diamond-cubic germanium (space group #227), arsenic-vacancy complex, at the measured lattice, charge -2, spin 1/2, about Cs symmetry
functional: HSE06
remark: probably depends on the cell's size; sensitive to the k-mesh
total spin population on the As atoms: 0.01 electrons
total spin population on the Ge atoms: 0.99 electrons